First-principles data

La$_3$Tl (211) surface (space group Pm-3m)
functional: GGA-PBE
surface energy: 0.83 J/m2

C16 Zr$_2$Ni (100) surface (space group I4/mcm), no spin
functional: r²SCAN
surface energy: 2.00 J/m2

LaPtSi (112) surface (space group I4$_1$md)
functional: r²SCAN
surface energy: 1.11 J/m2

Pt$_2$CuGa (101) surface (space group P4/mmm)
functional: r²SCAN
surface energy: 1.54 J/m2

MgCoGa$_2$ (011) surface (space group Pnma), no spin
functional: r²SCAN
surface energy: 1.25 J/m2

ScBeAlC$_2$ (01-11) surface (space group P3m1)
functional: r²SCAN
remark: may be polar
surface energy: 1.72 J/m2

SrLu$_{11}$Ir$_{12}$ (001) surface (space group P4/mmm), another cut
functional: r²SCAN
surface energy: 1.66 J/m2

L12 PaIr$_3$ (100) surface
functional: GGA-PBE
surface energy: 2.54 J/m2

CeCo2Si2(103) slab (space group I4/mmm, tetragonal)
functional: r²SCAN
surface energy: 1.61 J/m2

Th$_2$SbN$_2$ (105) surface (space group I4/mmm)
functional: r²SCAN+rVV10
surface energy: 1.19 J/m2

BaPt (111) surface (space group Pm-3m)
functional: GGA-PBE
surface energy: 0.51 J/m2

zinc-blende GeSi (space group F-43m), (110) surface
functional: r²SCAN+rVV10
surface energy: 1.58 J/m2

L12 Pt$_3$Sn (221) surface (space group Pm-3m)
functional: r²SCAN
surface energy: 1.53 J/m2

CsPtGe$_3$ (103) surface (space group I4mm)
functional: r²SCAN+rVV10
surface energy: 0.48 J/m2

TlZrSe2 (space group P-3m1), (0001) surface
functional: r²SCAN+rVV10
surface energy: 0.39 J/m2

demicheleite-(I) (bismuth sulfoiodide), (201) face
functional: r²SCAN+rVV10
surface energy: 0.25 J/m2

ThAu$_2$ (0001) surface (space group P6/mmm)
functional: r²SCAN+rVV10
surface energy: 1.49 J/m2

PdPtGe (211) surface (space group Pnma)
functional: r²SCAN
surface energy: 1.20 J/m2

Cs2AgBiCl6 double perovskite (space group Fm-3m), (111) surface
functional: vdW-DF3-opt2
surface energy: 0.25 J/m2

BaSrAuSn (210) surface (space group F-43m)
functional: r²SCAN
surface energy: 0.51 J/m2

potassium hydrogen difluoride (KHF$_2$) (space group Pnnm), (101) face
functional: r²SCAN+rVV10
surface energy: 0.20 J/m2

BaThPt$_2$ (001) surface (space group Pmmn)
functional: r²SCAN+rVV10
surface energy: 0.38 J/m2

half-Heusler NiZnSb (111) surface, no spin
functional: GGA-PBE
surface energy: 0.81 J/m2

BaRu$_2$Si$_2$ (001) surface (space group I4/mmm), another cut
functional: GGA-PBE
surface energy: 0.91 J/m2

SrAu$_2$Ge$_2$ (112) surface (space group I4/mmm)
functional: GGA-PBE
surface energy: 0.60 J/m2

RbKAl2Ge2 (space group P-3m1), (0001) surface, another cut
functional: r²SCAN
remark: may be polar
surface energy: 0.69 J/m2

BaPtSn3 (space group I4mm), (103) surface
functional: r²SCAN
surface energy: 0.71 J/m2

AcNiAl (11-20) surface (space group P-62m), no spin
functional: r²SCAN
surface energy: 0.98 J/m2

HgU$_2$O$_7$ (01-12) surface (space group R-3m)
functional: r²SCAN+rVV10
surface energy: 0.88 J/m2

hcp Ru (space group P63/mmc), (0001) surface
functional: GGA-PBE
surface energy: 2.64 J/m2

YbPtZn (space group Pnma), (112) surface
functional: r²SCAN
surface energy: 1.18 J/m2

PdPb$_2$ (311) surface (space group Fm-3m)
functional: r²SCAN+rVV10
surface energy: 0.81 J/m2